Calculated properties

- monoclinic Pd8Ga2Bi (No. 12): SevenNet-0 (machine-learned potential) average volume per atom 16.3 Å^3/atom
- rhombohedral Au4AgCuAl2 (No. 166), +2.25% shear, axes [11-20] and [1-100]: LDA theoretical Eg 0.00 eV